Calculated properties

tetragonal ordered Ga2P0.5Sb0.5Bi (space group I-42m, #121), at 2 gigapascals by r²SCAN => average volume per atom 26.9 A^3/atom
cubic Be-Ta compound Be2Ta (space group Fd-3m, #227), at 6 gigapascals by r²SCAN => softest optical mode frequency at q = 0 (negative if unstable) 186.9 cm^-1